compound	symmetry	case	method	remark	electron work function [eV]
Nb₂Pd(101)	#140	9.9 Å film	PBEsol	-	4.31
MoReS4	-	neutral Mo vacancy (site 1 of 2) in a sheet, 36-atom cell	r2SCAN+SOC	doubtful: a missing or small moment may come from starting with too little spin, or none	5.05
MoCo₈(001)	#139	7.0 Å film	PBEsol	doubtful	4.73
RhCu₃Ga₃(0001)	#176	10.3 Å film	r2SCAN	-	4.70